{"compound": "Zr₆In₂N", "space_group": "Fm-3m", "method": "LDA", "density of states within about 0.2 eV of the Fermi level [states/eV per atom]": 1.217}
{"compound": "Hf2Zr2CN", "space_group": "Cmmm", "system": "(100) surface, 7.5 Å film", "method": "HSE06", "density of states within about 0.2 eV of the Fermi level [states/eV per atom]": 0.572}